Relaxed structures from a DFT study of these cases:
- Ni in place of one N atom in the top plane of the TiN(100) surface
- Ni in place of one N atom 2.1 Å below the TiN(100) surface
- Ni in place of one N atom 4.3 Å below the TiN(100) surface

They can include metastable forms, forms that only their symmetry keeps from distorting, and reference structures, such as a clean host or a free molecule. Many lattices were held, and may come from another functional. Learned potentials proposed many of the starting structures, and made any amorphous part.

A slab (47 N, 1 Ni and 48 Ti atoms), relaxed in rev-vdW-DF2 with the first 32 atoms held:
96
Lattice="8.4645 0 0 0 8.4645 0 0 0 24.1" pbc="T T F"
N 0 0 5.5
Ti 2.116 0 5.5
N 4.232 0 5.5
Ti 6.348 0 5.5
Ti 0 2.116 5.5
N 2.116 2.116 5.5
Ti 4.232 2.116 5.5
N 6.348 2.116 5.5
N 0 4.232 5.5
Ti 2.116 4.232 5.5
N 4.232 4.232 5.5
Ti 6.348 4.232 5.5
Ti 0 6.348 5.5
N 2.116 6.348 5.5
Ti 4.232 6.348 5.5
N 6.348 6.348 5.5
Ti 0 0 7.616
N 2.116 0 7.616
Ti 4.232 0 7.616
N 6.348 0 7.616
N 0 2.116 7.616
Ti 2.116 2.116 7.616
N 4.232 2.116 7.616
Ti 6.348 2.116 7.616
Ti 0 4.232 7.616
N 2.116 4.232 7.616
Ti 4.232 4.232 7.616
N 6.348 4.232 7.616
N 0 6.348 7.616
Ti 2.116 6.348 7.616
N 4.232 6.348 7.616
Ti 6.348 6.348 7.616
N 0 0 9.734
N 4.232 0 9.737
Ti 0 2.116 9.719
N 2.116 2.116 9.737
Ti 4.232 2.116 9.719
N 6.348 2.116 9.737
N 0 4.233 9.734
Ti 2.115 4.234 9.721
N 4.232 4.232 9.737
Ti 6.35 4.234 9.721
Ti 0 6.349 9.74
N 2.116 6.349 9.734
Ti 4.232 6.349 9.719
N 6.349 6.349 9.734
Ti 2.115 8.463 9.721
Ti 6.35 8.463 9.721
N 2.117 0.002 11.817
N 6.348 0.002 11.817
N 0 2.117 11.814
N 4.233 2.117 11.802
N 2.117 4.232 11.817
N 6.348 4.232 11.817
N 0 6.349 11.831
N 4.233 6.349 11.814
Ti 0 0.004 11.864
Ti 4.233 0.015 11.862
Ti 2.13 2.117 11.862
Ti 6.335 2.117 11.862
Ti 0 4.23 11.864
Ti 4.233 4.219 11.862
Ti 2.119 6.349 11.864
Ti 6.346 6.349 11.864
Ti 0.001 2.117 13.9
Ti 4.233 2.117 13.887
Ti 2.083 4.267 13.923
Ti 6.383 4.267 13.923
Ti 0.001 6.349 13.87
Ti 4.233 6.349 13.9
Ti 2.083 8.432 13.923
Ti 6.383 8.432 13.923
N 0.001 0.004 13.984
N 4.233 0.007 13.96
N 2.123 2.117 13.96
N 6.343 2.117 13.96
N 0.001 4.231 13.984
N 4.233 4.227 13.96
N 2.119 6.349 13.984
N 6.346 6.349 13.984
Ti 4.233 0.039 15.931
Ti 2.155 2.117 15.931
Ti 6.311 2.117 15.93
Ti 4.233 4.195 15.93
Ti 0.001 0.118 15.98
Ti 0.001 4.116 15.98
Ti 2.234 6.349 15.98
Ti 6.232 6.349 15.98
N 2.121 0.005 16.104
N 6.345 0.005 16.104
N 0.001 2.117 16.118
N 4.233 2.117 16.106
N 2.121 4.229 16.104
N 6.345 4.229 16.104
N 4.233 6.349 16.118
Ni 0.001 6.35 17.06

A slab (47 N, 1 Ni and 48 Ti atoms), relaxed in rev-vdW-DF2 with the first 32 atoms held:
96
Lattice="8.4645 0 0 0 8.4645 0 0 0 24.1" pbc="T T F"
N 0 0 5.5
Ti 2.116 0 5.5
N 4.232 0 5.5
Ti 6.348 0 5.5
Ti 0 2.116 5.5
N 2.116 2.116 5.5
Ti 4.232 2.116 5.5
N 6.348 2.116 5.5
N 0 4.232 5.5
Ti 2.116 4.232 5.5
N 4.232 4.232 5.5
Ti 6.348 4.232 5.5
Ti 0 6.348 5.5
N 2.116 6.348 5.5
Ti 4.232 6.348 5.5
N 6.348 6.348 5.5
Ti 0 0 7.616
N 2.116 0 7.616
Ti 4.232 0 7.616
N 6.348 0 7.616
N 0 2.116 7.616
Ti 2.116 2.116 7.616
N 4.232 2.116 7.616
Ti 6.348 2.116 7.616
Ti 0 4.232 7.616
N 2.116 4.232 7.616
Ti 4.232 4.232 7.616
N 6.348 4.232 7.616
N 0 6.348 7.616
Ti 2.116 6.348 7.616
N 4.232 6.348 7.616
Ti 6.348 6.348 7.616
N 0 0 9.744
Ti 2.116 0.009 9.738
N 4.233 0 9.744
Ti 6.348 0.01 9.725
N 2.116 2.116 9.734
Ti 4.243 2.116 9.726
N 6.348 2.116 9.742
Ti 8.454 2.116 9.726
N 0 4.232 9.744
Ti 2.116 4.223 9.738
N 4.233 4.232 9.744
Ti 6.348 4.222 9.726
N 2.116 6.348 9.702
Ti 4.242 6.348 9.738
N 6.348 6.348 9.734
Ti 8.455 6.348 9.738
Ti 2.116 6.348 11.737
N 2.116 0.004 11.832
N 6.348 0.004 11.825
Ti 2.116 2.116 11.839
N 4.237 2.116 11.825
N 8.46 2.116 11.825
N 2.116 4.228 11.832
N 6.348 4.228 11.825
N 4.237 6.348 11.832
Ti 6.349 6.348 11.839
N 8.46 6.348 11.832
Ti 6.348 2.116 11.874
Ti 0.016 4.248 11.883
Ti 4.217 4.248 11.883
Ti 0.016 8.449 11.883
Ti 4.217 8.449 11.883
Ti 6.348 0.012 13.945
Ti 2.116 0.108 13.925
Ti 4.245 2.116 13.945
Ti 8.452 2.116 13.945
Ti 2.116 4.124 13.925
Ti 6.348 4.22 13.945
Ti 4.34 6.348 13.925
Ti 8.356 6.348 13.925
N 4.246 0.014 13.989
N 8.45 0.014 13.989
N 2.116 2.116 14.003
N 6.348 2.116 13.991
N 4.246 4.218 13.989
N 8.45 4.218 13.989
N 6.348 6.348 14.003
Ni 2.116 6.349 14.161
Ti 2.116 2.116 16.009
Ti 6.348 2.116 15.977
Ti 0.024 4.256 15.979
Ti 4.208 4.256 15.979
Ti 6.348 6.348 16.008
Ti 0.024 8.44 15.979
Ti 4.208 8.44 15.979
N 6.348 0.009 16.132
N 4.241 2.116 16.132
N 8.456 2.116 16.132
N 6.348 4.223 16.132
N 2.116 0.022 16.228
N 2.116 4.21 16.228
N 4.255 6.348 16.228
N 8.442 6.348 16.228
Ti 2.116 6.348 16.345

A slab (47 N, 1 Ni and 48 Ti atoms), relaxed in rev-vdW-DF2 with the first 32 atoms held:
96
Lattice="8.4645 0 0 0 8.4645 0 0 0 24.1" pbc="T T F"
N 0 0 5.5
Ti 2.116 0 5.5
N 4.232 0 5.5
Ti 6.348 0 5.5
Ti 0 2.116 5.5
N 2.116 2.116 5.5
Ti 4.232 2.116 5.5
N 6.348 2.116 5.5
N 0 4.232 5.5
Ti 2.116 4.232 5.5
N 4.232 4.232 5.5
Ti 6.348 4.232 5.5
Ti 0 6.348 5.5
N 2.116 6.348 5.5
Ti 4.232 6.348 5.5
N 6.348 6.348 5.5
Ti 0 0 7.616
N 2.116 0 7.616
Ti 4.232 0 7.616
N 6.348 0 7.616
N 0 2.116 7.616
Ti 2.116 2.116 7.616
N 4.232 2.116 7.616
Ti 6.348 2.116 7.616
Ti 0 4.232 7.616
N 2.116 4.232 7.616
Ti 4.232 4.232 7.616
N 6.348 4.232 7.616
N 0 6.348 7.616
Ti 2.116 6.348 7.616
N 4.232 6.348 7.616
Ti 6.348 6.348 7.616
Ti 4.232 2.116 9.62
Ti 2.127 0.011 9.744
Ti 6.338 0.011 9.744
Ti 0 2.116 9.704
N 2.105 2.116 9.738
N 6.359 2.116 9.738
Ti 2.127 4.221 9.744
N 4.232 4.243 9.738
Ti 6.338 4.222 9.744
Ti 0 6.348 9.718
Ti 4.232 6.348 9.704
N 4.232 8.454 9.738
N 0 4.235 9.753
N 2.114 6.348 9.753
N 6.351 6.348 9.753
N 0 8.462 9.753
N 0 2.116 11.846
N 0 6.348 11.837
N 4.232 6.348 11.846
Ti 1.985 2.116 11.896
Ni 4.232 2.116 11.88
Ti 6.48 2.116 11.896
N 2.104 4.244 11.851
N 6.36 4.244 11.851
Ti 0 4.265 11.894
Ti 4.232 4.364 11.896
Ti 2.084 6.348 11.894
Ti 6.381 6.348 11.894
Ti 4.232 8.333 11.896
Ti 0 8.432 11.894
N 2.104 8.453 11.851
N 6.36 8.453 11.851
Ti 2.15 0.034 13.954
Ti 6.315 0.034 13.954
Ti 0 2.116 14.01
N 2.103 2.116 14.034
N 6.361 2.116 14.034
N 0 4.239 14.013
Ti 2.15 4.199 13.954
N 4.232 4.245 14.034
Ti 6.315 4.198 13.954
Ti 0 6.348 13.966
N 2.109 6.348 14.013
Ti 4.232 6.348 14.01
N 6.355 6.348 14.013
N 0 8.458 14.013
N 4.232 8.452 14.034
Ti 4.232 2.116 14.161
Ti 2.084 2.116 16.033
Ti 6.381 2.116 16.033
Ti 0 4.26 15.988
Ti 4.232 4.265 16.033
Ti 2.088 6.348 15.988
Ti 6.376 6.348 15.988
Ti 0 8.437 15.988
Ti 4.232 8.432 16.033
N 0 2.116 16.176
N 4.232 2.116 16.223
N 2.112 4.236 16.169
N 6.352 4.236 16.169
N 0 6.348 16.164
N 4.232 6.348 16.176
N 2.112 8.461 16.169
N 6.352 8.461 16.169
